| Crystal | Space group | System | Functional | Remark | Isotropic ²⁷Al hyperfine coupling a [MHz] | Axial ²⁷Al hyperfine coupling b (A∥ = a + 2b) [MHz] |
|---|---|---|---|---|---|---|
| wurtzite AlN | P63mc | Tc on Al's site, charge -2, spin 2, about Cs symmetry, nucleus: Al with 4 N at 1.82 to 1.91 Å, 3.01 Å from the atom with the most spin, mean of 2 alike | r2SCAN on HSE06 geometries | the isotropic part lacks core polarization | 3.54 | 0.45 |